First-principles data

## IrVSi (space group #62), (001) surface plane, outermost layer V, subsurface Si
r²SCAN results
surface energy γ: 2.66 J m⁻²

## Si, defect pair of a substitutional In impurity and a substitutional Ge impurity
r²SCAN results
remark: Ge_Si–In_Si(0) may not be converged
charge-state transition level (0/1−) referenced to the VBM: 0.12 eV

## IrRhVMg (space group #99), (100) surface plane, outermost layer half a plane of RhIr, subsurface MgV
r²SCAN results
outward shift δz of outer Rh atoms with respect to mid-slab: -0.20 Å
outward shift δz of outer Ir atoms with respect to mid-slab: -0.12 Å

## ordered CuBSe0.5S1.5 (space group #5), Cu-site Ho, at the chemical potential limit most favorable to the defect
r2SCAN with HSE06 band edges results
remark: further charges may be stable
defect formation energy at mid-gap: 4.81 eV

## K2CrO4 (space group Pnma), (001) surface, ending in K over 2 O
r²SCAN results
tensile surface stress τ averaged over in-plane directions: 0.1 N/m

## Zr5Te4 (space group I4/m), neutral Te vacancy, Te-rich
r²SCAN results
E_f: 4.14 eV

## ZnBeGe2As4 (space group #121)
r2SCAN with HSE06 band edges results
p-type pinning level above the valence band edge: -0.31 eV
n-type doping limit below the CBM: -0.56 eV

## Sn2Li7 (space group #65), (100) surface plane, outermost layer 2 Li, subsurface Li3Sn
r²SCAN results
surface energy γ: 0.55 J m⁻²

## Sc6FeGa2 (space group P-62m), (11-20) surface, ending in 2 Sc over FeGa2 and, on the other side, ending in Sc over 2 Sc
r²SCAN results
average surface energy of the two slab faces: 1.27 J m⁻²
mean surface stress (fxx + fyy)/2 (tension positive): 1.5 N/m

## Ba2P2S6 (space group P21/c), As on S's site, site 4e at 0.31 0.53 0.25
r2SCAN+rVV10 with HSE06 band edges results
charge-state transition level (0/1−) referenced to the VBM: 1.94 eV
charge-state transition level (0/1−) under the CBM: 2.36 eV

## NbCsB2O6 (space group #31), O-site vacancy, 2a site at x = 0, y = 0.94, z = 0.39, growth conditions giving the lowest defect formation energy
r2SCAN with HSE06 band edges results
remark: further charges may be stable
defect formation energy at mid-gap: -1.50 eV

## Ga2Ca3P4 (space group #15), (110) surface plane, outermost layer P, subsurface Ga, from the bulk band edges
HSE results
valence band maximum below the vacuum level: 4.08 eV